- tetragonal Li2CaSiO4 (space group I-42m): r²SCAN electronic permittivity by r2SCAN 2.89
- rhombohedral CaSn(BO3)2 (space group R-3): r²SCAN electronic permittivity by r2SCAN 3.09
- tetragonal CsAgCl2 (space group I-42d): r²SCAN electronic permittivity by r2SCAN 2.99
- orthorhombic CsCuHfSe3 (space group Cmcm): r²SCAN electronic permittivity by r2SCAN 7.48
- hexagonal NaCuS (space group P6_3/mmc): r²SCAN electronic permittivity by r2SCAN 6.25
- sulvanite-type Cu3TaSe4 (space group P-43m): r²SCAN electronic permittivity by r2SCAN 6.58
- Cs2GeI4Br2 (space group Imm2): r²SCAN electronic permittivity by r2SCAN 5.12
- elpasolite Rb2NaScF6: r²SCAN electronic permittivity by r2SCAN 2.13